r2SCAN gives FrAu (space group No. 221) an occupied Au d-band center of -2.06 eV.